## 1T-HfS2 (P-3m1), (0001) surface, ending in S over Hf, from the bulk band edges
HSE results
conduction band minimum below the vacuum level: 4.98 eV

## In$_3$Sc$_2$YSe$_6$ (C2/m, monoclinic), (001) slab, outermost layer a half-occupied layer of In, subsurface 3 Se, from the bulk band edges
HSE results
conduction band minimum below the vacuum level: 2.97 eV

## O3-type potassium chromite, (10$\bar{1}$1) slab, outermost layer a half-occupied layer of K, subsurface O, from the bulk band edges
r2SCAN+U results
remark: The ionisation energy lies outside the usual range, so it may be wrong
conduction band minimum below the vacuum level: -1.58 eV

## thallium pyrovanadate (Tl$_4$V$_2$O$_7$) (P$\bar{3}$m1, trigonal), (0001) slab, outermost layer Tl, subsurface 3 O, from the bulk band edges
HSE results
conduction band minimum below the vacuum level: 2.16 eV

## C$_2$H$_5$KN$_3$O$_3$PS$_2$ (P$\bar{1}$, triclinic), (010) slab, outermost layer H, subsurface HO, from the bulk band edges
HSE results
conduction band minimum below the vacuum level: 1.51 eV

## MnK$_2$S$_2$ (Ibam, orthorhombic), (010) slab, outermost layer K, subsurface S, from the bulk band edges
HSE results
conduction band minimum below the vacuum level: 0.31 eV

## In2Te3 (Imm2), (110) surface, ending in Te over In, from the bulk band edges
HSE results
conduction band minimum below the vacuum level: 4.54 eV

## Cu$_4$Gd$_4$Rb$_2$S$_9$ (C2/m, monoclinic), (100) slab, outermost layer a half-occupied layer of S, subsurface Rb, from the bulk band edges
HSE results
conduction band minimum below the vacuum level: 2.81 eV

## MnCaSr$_3$O$_6$ (R$\bar{3}$c, rhombohedral), (11$\bar{2}$0) slab, outermost layer 2 Sr, subsurface 2 O, from the bulk band edges
HSE results
conduction band minimum below the vacuum level: 0.40 eV

## ZnBeSi$_2$As$_4$ (I$\bar{4}$, tetragonal), (110) slab, outermost layer ZnSiAs$_2$, subsurface BeSiAs$_2$, from the bulk band edges
r²SCAN results
conduction band minimum below the vacuum level: 3.86 eV

## C5H6N3NaO7 (P21/m), (011) surface, ending in half a plane of H over O, half a plane of H and Na, from the bulk band edges
r2SCAN+rVV10 results
conduction band minimum below the vacuum level: 3.83 eV

## VZrBa$_2$O$_6$ (I4/mmm, tetragonal), (110) slab, outermost layer ZrVO$_4$, subsurface Ba$_2$O$_2$, from the bulk band edges
HSE results
conduction band minimum below the vacuum level: 3.91 eV

## NiSr$_4$O$_6$ (R$\bar{3}$c, rhombohedral), (10$\bar{1}$1) slab, outermost layer a half-occupied layer of Ni, subsurface O, from the bulk band edges
HSE results
conduction band minimum below the vacuum level: 2.84 eV

## KIrF6 (R-3), (02-21) surface, ending in F over half a plane of K and F, from the bulk band edges
HSE results
conduction band minimum below the vacuum level: 6.34 eV

## barium trimolybdate (BaMo$_3$O$_{10}$) (P2$_1$/c, monoclinic), (100) slab, outermost layer 2 O, subsurface O, from the bulk band edges
r²SCAN results
conduction band minimum below the vacuum level: 4.86 eV

## MnBa$_2$Si$_2$O$_7$ (C2/c, monoclinic), (110) slab, outermost layer O, subsurface O and BaSi, from the bulk band edges
r2SCAN+U results
conduction band minimum below the vacuum level: 1.46 eV